- hexagonal GeO2, Mg_Ge, lowest-energy configuration for each charge state: r2SCAN meta-GGA (remark: a doubtful state; not checked against measurements) relaxation volume in charge state 0 -4.4 Å^3, dE_f/dε for biaxial strain in the (001) plane, tension positive, q = 0 55 meV/%, minimum ∂E_form/∂ε over orientations, uniaxial tension along [100] with lateral relaxation, charge state 0 -50 meV/%, dE_f/dε for uniaxial stress ∥ [100] (ε > 0 in tension, q = 0, max. over orientations) 103 meV/%
- the second transition state in the aqueous cleavage of the Si-N bond of Si(NH2)F2-NHSiH3 (a cluster model of silicon nitride) by F⁻ with NH4⁺, 3 further explicit waters, etchant at 1 mol/L, its parts already together, associative path; at this point: H transfer: ωB97M-V/SMD//B3LYP-D4 Wiberg bond index (WBI) for the Si-N bond to the departing group 0.81, IAO net charge q(Si) of the central atom 1.94 e, leaving-nitrogen IAO charge -1.19 e
- MoSi2 [I4/mmm], interstitial Cl, most stable site, Cl taken from Cl2 gas: r2SCAN+rVV10 on rescaled r2SCAN geometries (remark: not checked against measurements) E_sol (no ZPE) 8.12 eV, impurity solution energy after r2SCAN zero-point correction 8.17 eV
- wurtzite GaN, P_N-N_i, charge +1, C1 symmetry, local vibrational mode: the highest of 6 found about its light atoms: RPBE at r2SCAN's lattice harmonic wavenumber ν̃ 781 cm-1
- thermal ALD of W on W(110) from WO2Cl2, then SiH4, doses: 10 Pa for 2 s then 100 Pa for 10 s, with 5 s purges: a mean-field microkinetic model on RPBE//rev-vdW-DF2 (worse than guessing on published processes) (remark: this model missed its lab check; some by-products' volatility is assumed; saturation is unsure, as dense layers rebuild the surface; no growth of W, with solid SiO2 favoured; that may be false, as this functional puts deposition too far uphill) net growth per cycle (GPC) of W at 100 °C 0.00 atoms/nm², net growth per cycle (GPC) of W at 200 °C 0.00 atoms/nm², net growth per cycle (GPC) of W at 300 °C 0.00 atoms/nm², net growth per cycle (GPC) of W at 400 °C 0.021 atoms/nm²
- lone Ru adatom at a step of V(110) whose edge runs along a close-packed row: RPBE (remark: the same calculation in r2SCAN+rVV10 missed its lab check on metal adatoms; the program warned about an electronic state) adatom binding energy at the foot of the step, relative to the free atom (negative if bound) -6.739 eV
- gas-phase dissociative ionization e⁻ + LaEt2(NH2) → LaEt(NH2) + C2H5⁺ + 2 e⁻: r2SCAN-D4//ωB97X-D3(BJ) (remark: not checked against measurements) Eth (thermochemical, 0 K) 10.65 eV
- Hf(C2H4NO2)2(OH)3⁻ (aq), pentagonal bipyramidal, singlet, ligand bound by 2 amine N and 2 carboxyl O; ligand, in any protonation state: glycinate: B3LYP-D4/C-PCM with no outer waters shortest hafnium–carboxyl oxygen bond length 2.228 Å, longest bond distance between Hf and a carboxyl O of the ligand 2.253 Å, r_min(Hf–N_amine) 2.394 Å, longest Hf–N_amine bond length 2.407 Å, shortest hafnium–hydroxide bond length 2.056 Å, maximum Hf–OH bond distance 2.072 Å
- OH-terminated α-cristobalite SiO2(101) bearing 4.9 single Si–OH groups per square nanometer, N atom (in C6H18N3V; bonded to 2 C and V; one of 3 alike) of the adsorbed product of the step O-H* + V(NMe2)4 → O-V(NMe2)3* + HNMe2, adsorbate coverage of 0.61 per nm²: r2SCAN on r2SCAN+rVV10 geometries (remark: the product may have lower forms) Bader atomic charge q(N) in the electronic ground state -1.22 e, N Bader charge (core-hole state, incl. hole charge) -1.17 e, gain in QTAIM electron population of the adsorbate due to the core hole (exaggerates the charge transfer) 0.13, max–min spread in initial-state N 1s chemical shifts among like atoms 0.06 eV
- initially pristine α-MoO3(010) with HF adsorbed at 7.0 nm⁻², simulation cell with a 1.29 nm² cross-section parallel to the surface: r2SCAN+rVV10 (remark: a rebuilt layer, which a real surface needn't reach; the slab may be too thin) Q_Bader (mean, after modification) of surface O bonded to 1 added H -1.18 e, mean d(O–Mo) of intact back bonds, pre-modification, surface O receiving 1 added H 1.939 Å, ⟨d(O–Mo)⟩ of the intact back bonds after modification for surface O bonded to 1 of the added H atoms 1.954 Å
- V_O–2F complex near the Si4O5N2/Si(001) interface, 0.6 Å from interface 2 on the Si side: HSE06 hybrid DFT (remark: one site in one model) spin-only total magnetic moment of the supercell, charge state +2 0.00 Bohr magnetons
- Hf0.5Zr0.5O2 in the polar orthorhombic (Pca2₁) phase with anion-site N (3.12%) and compensating vacancies on 1.56% of the O sites, (111) film, εxx = εyy = +2%, single SQS cell (Hf16Zr16O61N2), lowest unconstrained switching pathway found, 32 f.u. switched: HSE06 on r2SCAN+rVV10 geometries (remark: not checked against measurements) ferroelectric switching barrier 28.3 meV per formula unit